First-principles data

formula & symmetry & case & functional & remark & result \\
\hline
α-Al$_{2}$O$_{3}$ & R$\bar{3}$c & complex of a gallium-on-aluminum substitution and a vacant oxygen site, charge -1, spin 1/2, about C1 symmetry, nucleus: Al with 5 O at 1.79 to 2.09 Å, 2.51 Å from the atom with the most spin & HSE06 & the sign means little, as η is near 1 & quadrupole coupling eQVzz/h of ²⁷Al -5.43 MHz; field-gradient asymmetry η 0.93 \\
wurtzite AlN & P6$_{3}$mc & complex of a scandium-on-aluminum substitution and interstitial nitrogen, charge +1, spin 1, about Cs symmetry, nucleus: Al with 4 N at 1.83 to 1.86 Å, 1.83 Å from the atom with the most spin & HSE06 & - & quadrupole coupling eQVzz/h of ²⁷Al 11.5 MHz; field-gradient asymmetry η 0.38; net spin on the atom (in its Voronoi cell) 0.032 electrons; net s spin on the atom (in its PAW sphere) 0.003 electrons; net p spin on the atom (in its PAW sphere) 0.013 electrons; net d spin on the atom (in its PAW sphere) 0.012 electrons \\